When BaMgRh2N2 (space group P4/mmm, no. 123) is calculated with SG4, the theoretical VBM–CBM gap is 0.00 eV.

When SiBiTe3 (space group R-3, no. 148) is calculated with r²SCAN+D3(BJ)-ATM, the atomic volume is 33.9 Å³/atom.

We ran HSE06 on Sr2YNbO6 (space group C2/m, no. 12) and found that its density is 5.355 g/cm3, its average nearest-neighbour interatomic distance is 2.114 Å, its lattice parameter a is 10.03 Å, its length of lattice vector b is 5.838 Å, its c is 5.860 Å and its lattice angle β of the conventional cell is 125.0 deg.

We ran HISS on MgHg6Te7 (space group R3m, no. 160) (-0.8% uniaxial strain parallel to [0001]) and found that its theoretical minimum vertical band gap is 0.511 eV, its elastic strain energy is 0.420 meV/atom and its σ_uniaxial (tensile > 0) is -0.483 GPa.

We ran r²SCAN-L on Mg4Te3Se (space group Pm-3m, no. 221) and found that its atomic volume is 24.5 Å³/atom.

We ran PET-OMat-S (machine-learned potential) on AgHg2InSeS3 (space group Cm) and found that its Hill shear modulus is 14.87 GPa, its Young's modulus (Voigt–Reuss–Hill average) is 40.19 GPa, its Γ-point frequency of the computational cell's topmost phonon branch is 290.2 cm-1, its AgHg2InS4–AgHg2InSe4 mixing energy (Cm endmembers as reference) is 1.898 meV/atom, its Poisson's ratio (Voigt–Reuss–Hill average) is 0.352 and its isotropic aggregate V_P is 3.253 km s⁻¹.

When AuBiOSe (space group P4/nmm, no. 129) is calculated with SCAN (remark: doubtful: it includes the strain energy of another functional's geometry), the E_f is -0.49 eV/atom.

When ZrScAg8 (space group P4/m, no. 83) is calculated with PBEsol, the DOS within ~0.4 eV of E_F is 0.269 states/eV per atom, the Hill shear modulus is 45.60 GPa, the Young's modulus (Voigt–Reuss–Hill average) is 121.5 GPa, the Γ-point frequency of the computational cell's topmost phonon branch is 220.3 cm-1, the ZrAg4–ScAg4 mixing energy (I4/m endmembers as reference) is -9.379 meV/atom and the Poisson's ratio (Voigt–Reuss–Hill average) is 0.333.